Computed values

crystal & space group & case & method & remark & result \\
\hline
Cs₂AlGaS₄ (cesium aluminum gallium sulfide) & C2 & +1.2% isotropic strain within the (001) plane & r2SCAN & doubtful & hole conductivity effective mass (directional harmonic mean) 2.636 m_e \\
MgZnO₂ (magnesium zinc oxide) & Pmc2₁ & uniaxially strained by +2% along [100] & r2SCAN & - & lowest zone-centre optic mode frequency (negative when imaginary) 103.4 cm⁻¹; ⟨ε_∞⟩ 3.401; static refractive index n(0) averaged over directions 1.844 \\